formula; space group; case; measured; method; remark; result
MgTeSe; Pmn21; -; -; HSE06 hybrid DFT; -; theoretical electronic band gap 1.20 eV
TmKO2; R-3m; wavelength: 213, thickness: 1200, diameter: 40, bias: 3, gap: HSE06, bands: semilocal, hole mobility: 2.5; -; a device simulation on DFT inputs; with an input set by hand; mobility μ_p of holes in the photodiode material 2.5 cm2/V·s
RuNb2B2; P4/mnc; -; -; anisotropic Eliashberg theory in r2SCAN; -; anisotropic Eliashberg T_c (r2SCAN) 4.3 K
Pb2TeSe; I41/amd; -; -; r2SCAN+rVV10; -; "modulus of rigidity 26 GPa; elastic modulus (E) 65 GPa"
TlCs3I4; Im-3m; (1 1 1)-oriented surface; -; r2SCAN+rVV10; -; surface formation energy 0.24 J/m^2
Ti2GaLiO6; R3; -; -; r2SCAN meta-GGA; -; "modulus of rigidity 84 GPa; elastic modulus (E) 216 GPa"
ScBC; P63/mmc; -; -; r2SCAN meta-GGA; -; "modulus of rigidity 225 GPa; elastic modulus (E) 510 GPa"
Pb3Ac; R-3m; -; -; r2SCAN meta-GGA; -; theoretical electronic band gap 0.00 eV
In7Se2S7; C2/m; -; -; r2SCAN+rVV10; -; "plasma energy (minimum over polarisation directions) 2.15 eV; intermediate principal plasma energy normalized to the largest 0.67; solar absorptance α_s (flat surface) 62 %; visible light transmittance of a film 200 nm thick 9 %; plasmonic quality factor −ε_1/ε_2 at 555 nm 0.00; 555 nm reflectivity 18 %"
Gd4Al4O11; Pm; -; -; r2SCAN meta-GGA; -; "theoretical density 7.36 g cm⁻³; signed distance to the hull of all other phases (positive above) 75 meV/atom; atomization energy per atom 6.65 eV per atom"
HgCdZn; C2/c; -; -; r2SCAN+rVV10; -; "unscreened plasma frequency along a 6.20 eV; plasma frequency ω_p along b 7.19 eV; plasma energy along the c direction 6.89 eV; maximum plasma frequency over all directions 7.19 eV"
K2P2TeO8; P4bm; -; -; r2SCAN meta-GGA; -; atomic volume 15.9 Å^3/atom
BiYSe2; R-3m; (01-12)-oriented surface; -; r2SCAN+rVV10; -; surface formation energy 0.17 J/m^2
Pt9PdSb2Se6; P1; -; -; r2SCAN meta-GGA; -; atomic volume 19.5 Å^3/atom
TiGe7O16; P-4; -; -; HSE06 hybrid DFT; -; "theoretical E_g (with SOC) 5.73 eV; theoretical density 3.25 g cm⁻³; signed distance to the hull of all other phases (positive above) 22 meV/atom"
corundum-type Co2O3; -; -; Co2O3 (phase not stated): band gap = 1.8 eV (approximate value); r2SCAN+U; -; theoretical electronic band gap 2.34 eV